DFT results

crystal; method; E_singlet − E_triplet [eV]
negatively charged NV center with a back carbon atom in cubic SiC strained by (−0.8%, −0.8%, 0%); r²SCAN energies of spin-polarised determinants; 0.12
NV⁻ in diamond at (+1.5, +1.5, 0)% strain, 2.4% ¹³C; r²SCAN with broken-symmetry determinants; 0.28
VV in its neutral charge state with germanium in the side position and tin in the back position in 3C-SiC subjected to a strain of (+1.5, −1.3, −1)%; r²SCAN energies of spin-polarised determinants; 0.12